ωB97M-V//r2SCAN+rVV10 predicts that HNMe2 adsorbed on aminated monoclinic HfO2(001), with 3.8 bridging NH2 and 3.8 bridging OH per nm² (not dissociated, surface concentration 0.95E14 cm-2) (remark: not checked against measurements; the surface is metastable, as it has a lower form) has a ΔE_ads (negative means binding) of -0.93 eV. RPBE-D3//r2SCAN+rVV10 predicts that atomic O adsorbed on fluorinated hexagonal La2O3(0001), with 15.0 F per nm² (coverage 0.83 per nm²) (remark: not checked against measurements; the clean slab may have lower forms; one of several forms of this termination; the surface is metastable, as it has a lower form; a bond of the surface opens) has a ΔE_ads (negative means binding) of -2.74 eV and an adsorption energy with respect to 1/2 O2(g) of 0.15 eV. ωB97M-V//r2SCAN+rVV10 predicts that tricarbonyl(2,3-dimethylbutadiene)ruthenium adsorbed on Si(100)-(2×1), with one OH and one H on each dimer, and every OH on the same side of the row (coverage 0.85 per nm², intact) (remark: not checked against measurements) has a ΔE_ads (negative means binding) of -0.73 eV. r2SCAN+rVV10 gives SiMe(NMe2)3 adsorbed on hydroxylated α-Al2O3(0001), with 15.3 bridging OH per nm² (not dissociated, surface concentration 0.73E14 cm-2) (remark: not checked against measurements) a ΔE_ads (negative means binding) of -0.83 eV. rev-vdW-DF2//r2SCAN+rVV10 predicts that MgCp2 adsorbed on hydroxylated wurtzite ZnO(10-10), with 3.0 terminal OH, 3.0 bridging OH and 3.0 H2O per nm² (not dissociated, surface concentration 0.75E14 cm-2) (remark: not checked against measurements; partly dissociated, with a bond stretched by over 18%; the gap nearly closes, so it's sensitive to the cell and method; a bond of the surface opens) has a ΔE_ads (negative means binding) of -1.09 eV. optB88-vdW//rev-vdW-DF2 predicts that MoOCl4 adsorbed on the Mo(321) surface (remark: the same calculation in rev-vdW-DF2 missed its lab check) has a binding energy to the surface (negative if bound) of -6.79 eV and a reaction energy to form it from solid molybdenum and gaseous HCl, H2O and H2 of -7.94 eV. optB88-vdW//rev-vdW-DF2 gives CH3 adsorbed on the Rh(211) surface (remark: the same calculation in rev-vdW-DF2 missed its lab check) a binding energy to the surface (negative if bound) of -2.35 eV and a reaction energy of formation from gaseous CH4 and gaseous H2 of 0.07 eV. RPA+rSE@PBEsol//r2SCAN+rVV10 gives AlMe3 adsorbed on α-cristobalite SiO2(101) with 4.9 Cl per nm² (coverage 0.61 per nm², intact) (remark: not checked against measurements; counts from the monomer, though the vapour can be largely dimers; at best metastable, as a reacted form is lower in r2SCAN+rVV10) a ΔE_ads (negative means binding) of -0.40 eV. RPBE//rev-vdW-DF2 gives TaI3* on Al-terminated Al3Ta(110) (remark: the same calculation in rev-vdW-DF2 missed its lab check) a binding energy to the surface (negative if bound) of -3.27 eV and an E_f [reference phases: Ta(s), HI(g), H2(g)] of -3.26 eV. vdW-DF2 predicts that TaF5/NiSi(010), clean surface, Pnma setting (b shortest) (not dissociated, surface concentration 0.89E14 cm-2) (remark: not checked against measurements; partly dissociated, with a bond stretched by over 18%; the thin slab distorts; counts from the monomer, though the vapour can be largely dimers; at best metastable, as a reacted form is lower in r2SCAN+rVV10) has a ΔE_ads (negative means binding) of -0.67 eV. r2SCAN+rVV10 predicts that Ru(EtCp)2 adsorbed on 4H-SiC(0001), with one H on each top Si atom (not dissociated, surface concentration 1.02E14 cm-2) (remark: not checked against measurements) has a ΔE_ads (negative means binding) of -0.59 eV. optB88-vdW//rev-vdW-DF2 gives the ring species cyclo[C(CH2CH3)CH2CH2CH2CH] adsorbed on Si-terminated IrSi(011), axes ordered b < a < c (remark: the same calculation in rev-vdW-DF2 missed its lab check) a binding energy to the surface (negative if bound) of -1.30 eV and a reaction energy of formation from gaseous CH4 and gaseous H2 of 4.57 eV. rev-vdW-DF2//r2SCAN+rVV10 gives Sn(NMe2)4 adsorbed on bare monoclinic ZrO2(-111) (coverage 0.75 per nm², intact) (remark: not checked against measurements) a ΔE_ads (negative means binding) of -2.68 eV. HSE06-D3//r2SCAN+rVV10 predicts that ZnEt2 adsorbed on Ge(100)-(2×1), with one H on each dimer atom (coverage 0.78 per nm², intact) (remark: not checked against measurements; at best metastable, as a reacted form is lower in r2SCAN+rVV10) has a ΔE_ads (negative means binding) of -0.69 eV. RPBE//rev-vdW-DF2 gives Hdmap adsorbed on Cu(111) (Hdmap: 1-dimethylamino-2-propanol) (remark: the same calculation in rev-vdW-DF2 missed its lab check) a binding energy to the surface (negative if bound) of 0.55 eV and a formation energy referenced to gas-phase CH4, H2O, NH3 and H2 of 6.19 eV. ωB97M-V//r2SCAN+rVV10 gives HNMe2 adsorbed on β-Si3N4(0001) with 6.0 OH and 6.0 NH per nm² (not dissociated, surface concentration 0.67E14 cm-2) (remark: not checked against measurements; the surface is metastable, as it has a lower form) a ΔE_ads (negative means binding) of -0.76 eV.